DFT results

Crystal  Symmetry  Case  Theory  Remark  Result
w-GaN:Er with Er at 16.7% of cation sites  -  0 GPa, one Ga40Er8N48 quasirandom supercell, lowest of the unconstrained ferroelectric switching paths found, 48 formula units  HSE06 on r2SCAN+rVV10 geometries  4f levels left out  calculated energy band gap (at the transition state) 2.88 eV
w-Al0.83Sc0.17N:Lu with Lu at 16.7% of cation sites  -  cell and ions relaxed to zero stress, single Al32Sc8Lu8N48 SQS cell  r2SCAN+rVV10  the same calculation in HSE06 missed its lab check  calculated energy band gap (counting any defect levels) 3.75 eV
Si32P4O74 model of phosphosilicate glass with one phosphorus atom per eight silicon atoms  -  one He atom, energetically preferred site in one glass model, centered 3.04 Å from the nearest atom of the unperturbed network, closest approach He–O at 3.08 Å  r2SCAN on r2SCAN+rVV10 geometries  not checked against measurements; the glass is a bond-switching model  E(host + dissolved gas) − E(host) − E(free gas) -0.01 eV
gaseous InBr3(AsH3)  -  -  PBE0-D3(BJ)  -  total dipole moment 5.06 D; HOMO level -8.18 eV; calculated HOMO–LUMO gap 5.89 eV; zero-point vibrational energy (ZPVE) 69.0 kJ/mol; S⦵(298 K) 453 J/(mol K); harmonic ν̃ of the most intense IR band 881 cm-1
O2 as a molecular interstitial in an amorphous oxide with cation composition In:Zn = 2:1  -  at a site beside a void where it rests at charge 0 as a triplet O2 molecule, with O bonded to no metal, and O bonded to Zn at 2.27 Å, Zn at 2.45 Å  HISS  a learned potential made the glass; not checked against measurements, and a related check on crystals missed; one site in one model  (0/2-) thermodynamic transition level below the conduction band edge 0.76 eV; (0/1-) thermodynamic transition level below the conduction band edge 0.74 eV; (1-/2-) thermodynamic transition level below the conduction band edge 0.78 eV
ScF3 (bulk)  Pm-3m  etch reaction ScF3(s) + 2 CH4(g) → ScF(CH3)2(g) + 2 HF(g)  rev-vdW-DF2//r2SCAN+rVV10  only r2SCAN+rVV10 has a lab check's verdict  energy of the overall reaction per atom removed 8.55 eV
AlN with an amorphous structure  -  one Ar atom, at the migration bottleneck of one model cell, inside a ring containing 5 Al and 5 N, centre 1.44 Å from the nearest atom of the guest-free glass, minimum guest–host distance 2.21 Å (Ar–Al)  r2SCAN+rVV10  a learned potential made the glass; bonds of the glass change; a lower path may be missing  jump length across the barrier 4.5 Å; largest shift in position of a glass atom from before to after the hop 2.6 Å; activation energy for that single hop out of the shallower well (coarser computational settings) 2.39 eV; single-jump Ea from the more stable side (coarser settings) 2.90 eV
planar-constrained hexagonal h-Al0.67Sc0.33N with 8.33% of the cations replaced by Mg and 8.33% by Ti  -  cell and ions relaxed to zero stress, single Al24Sc16Ti4Mg4N48 SQS cell  r2SCAN+rVV10  the same calculation in HSE06 missed its lab check  calculated energy band gap (counting any defect levels) 1.06 eV
C on S's site beside a vacancy of S across the layer in free-standing monolayer 2H-WS2  -  -  hybrid DFT (HSE06)  not checked against measurements  binding energy of the complex (neutral pair from neutral constituents, positive means attraction) 1.28 eV
TiN(111), with a full layer of O in the places of the next N, and H on one O in three  -  reaction O-H* + MoOF4 → O-MoOF3* + HF, 0.93 nm² cell, gas at 10 Pa  transition-state theory on r2SCAN+rVV10  this method missed its lab check on sticking probabilities; with estimated vibrations  log10 of the reverse rate constant in s⁻¹ at 250 °C 12.3; lg of the reactive collision probability at the surface at 250 °C 0.0
V_Ga + H near the interface of an amorphous Al2O3 film on amorphous InGaZnO4  -  2.2 Å deep in a-InGaZnO4, measured from interface 1  hybrid DFT (HSE06)  one site in one model; a metastable level; the passivant doesn't stay bonded at the defect; includes a wider rearrangement of the stack; an unsure charge correction; its depth differs with its charge; this method missed its lab check  trap energy ET − EV for the -1/-2 transition, with respect to the a-InGaZnO4 valence band 1.38 eV
4H-SiC  P63mc  O on C's site next to O on C's site, 4H polytype, charge -1, spin 1/2, on the hexagonal site of C and the hexagonal site of C, about C1 symmetry, nucleus: O with 3 Si at 1.67 to 1.92 Å, part of the defect, 1.86 Å from the atom with the most spin  PBEsol on HSE06 geometries  -  ¹⁷O hyperfine coupling (Axx + Ayy + Azz)/3 -7.59 MHz; A_dip(¹⁷O) (A∥ = A_iso + 2A_dip) -3.09 MHz; electric quadrupole interaction constant eQV_zz/h of O-17 3.57 MHz; local spin population from Voronoi analysis 0.024 electrons